Calculated properties

r²SCAN+rVV10 with HSE06 band edges predicts that the gallium selenide/germanium selenide vdW heterojunction has a conduction-band edge of GaSe above that of GeSe of -0.204 eV.
r²SCAN+rVV10 with HSE06 band edges gives the molybdenum sulfide selenide/platinum diselenide vdW heterojunction a conduction-band edge of MoSeS above that of PtSe2 of -0.226 eV.
r²SCAN+rVV10 with HSE06 band edges gives the tungsten sulfoselenide/MoSSe vdW heterojunction a conduction-band edge of WSeS above that of MoSSe of -0.330 eV.
r²SCAN+rVV10 with HSE06 band edges gives the MoTeS/ZrSSe vdW heterojunction a conduction-band edge of MoTeS above that of ZrSSe of 0.194 eV.
r²SCAN+rVV10 with HSE06 band edges predicts that the W0.25Mo0.75S2/molybdenum disulfide vdW heterojunction has a conduction-band edge of W0.25Mo0.75S2 above that of MoS2 of 0.083 eV.
r²SCAN+rVV10 with HSE06 band edges gives MoO3 on GaSe (remark: unreliable, as it has next to no gap) a conduction-band edge of MoO3 above that of GaSe of -2.316 eV.
r²SCAN+rVV10 with HSE06 band edges gives the PtSTe/HfSeS vdW heterojunction a conduction-band edge of PtSTe above that of HfSeS of 0.867 eV.
r²SCAN+rVV10 with HSE06 band edges gives MoSTe on WTeSe a conduction-band edge of MoSTe above that of WTeSe of 0.588 eV.
r²SCAN+rVV10 with HSE06 band edges gives the W0.25Mo0.75Te2/MoTeSe vdW heterojunction a conduction-band edge of W0.25Mo0.75Te2 above that of MoTeSe of 0.429 eV.
r²SCAN+rVV10 with HSE06 band edges gives the PtTeSe/molybdenum sulfide selenide vdW heterojunction a conduction-band edge of PtTeSe above that of MoSeS of -0.182 eV.
r²SCAN+rVV10 with HSE06 band edges gives the tellurium dioxide/tungsten disulfide vdW heterojunction a conduction-band edge of TeO2 above that of WS2 of 0.835 eV.
r²SCAN+rVV10 with HSE06 band edges predicts that the MoSi2N4/MgAl2Se4 vdW heterojunction has a conduction-band edge of MoSi2N4 above that of MgAl2Se4 of -0.351 eV.
r²SCAN+rVV10 with HSE06 band edges predicts that the WSSe/PtSTe vdW heterojunction has a conduction-band edge of WSSe above that of PtSTe of 0.417 eV.
r²SCAN+rVV10 with HSE06 band edges predicts that WSTe on PtSe2 has a conduction-band edge of WSTe above that of PtSe2 of 0.952 eV.
r²SCAN+rVV10 with HSE06 band edges predicts that the MoSTe/tungsten sulfoselenide vdW heterojunction has a conduction-band edge of MoSTe above that of WSeS of 0.670 eV.
r²SCAN+rVV10 with HSE06 band edges predicts that the WTeSe/platinum diselenide vdW heterojunction has a conduction-band edge of WTeSe above that of PtSe2 of 0.165 eV.
r²SCAN+rVV10 with HSE06 band edges predicts that PtTe2 on ZrNI has a conduction-band edge of PtTe2 above that of ZrNI of 0.358 eV.
r²SCAN+rVV10 with HSE06 band edges gives WSi2N4 on HfSe3 a conduction-band edge of WSi2N4 above that of HfSe3 of 1.660 eV.
r²SCAN+rVV10 with HSE06 band edges gives the MoTeSe/tungsten diselenide vdW heterojunction a conduction-band edge of MoTeSe above that of WSe2 of -0.628 eV.
r²SCAN+rVV10 with HSE06 band edges predicts that the MoSSe/ZrSeS vdW heterojunction has a conduction-band edge of MoSSe above that of ZrSeS of 1.184 eV.
r²SCAN+rVV10 with HSE06 band edges gives the germanium monohydride/tin monosulfide vdW heterojunction a conduction-band edge of GeH above that of SnS of -0.226 eV.
r²SCAN+rVV10 with HSE06 band edges gives the indium monoselenide/SiH vdW heterojunction a conduction-band edge of InSe above that of SiH of -1.427 eV.
r²SCAN+rVV10 with HSE06 band edges predicts that PdS2 on SnSe2 has a conduction-band edge of PdS2 above that of SnSe2 of 1.060 eV.
r²SCAN+rVV10 with HSE06 band edges gives the WTeSe/molybdenum ditelluride vdW heterojunction a conduction-band edge of WTeSe above that of MoTe2 of -0.153 eV.
r²SCAN+rVV10 with HSE06 band edges gives the gallium(II) sulfide/titanium nitride bromide vdW heterojunction a conduction-band edge of GaS above that of TiNBr of 1.835 eV.
r²SCAN+rVV10 with HSE06 band edges gives the tungsten sulfoselenide/molybdenum disulfide vdW heterojunction a conduction-band edge of WSeS above that of MoS2 of 0.160 eV.
r²SCAN+rVV10 with HSE06 band edges predicts that the W0.75Mo0.25S2/PtSSe vdW heterojunction has a conduction-band edge of W0.75Mo0.25S2 above that of PtSSe of 0.017 eV.
r²SCAN+rVV10 with HSE06 band edges gives antimonene on ZrNBr a conduction-band edge of antimonene above that of ZrNBr of 1.067 eV.
r²SCAN+rVV10 with HSE06 band edges gives the tungsten disulfide/W0.5Mo0.5Se2 vdW heterojunction a conduction-band edge of WS2 above that of W0.5Mo0.5Se2 of -0.115 eV.
r²SCAN+rVV10 with HSE06 band edges gives Mo0.5W0.5S2 on PtSeS a conduction-band edge of Mo0.5W0.5S2 above that of PtSeS of 0.594 eV.
r²SCAN+rVV10 with HSE06 band edges gives WTeSe on ZrSe2 a conduction-band edge of WTeSe above that of ZrSe2 of 0.946 eV.
r²SCAN+rVV10 with HSE06 band edges gives MoSSe on HfSe2 a conduction-band edge of MoSSe above that of HfSe2 of 1.075 eV.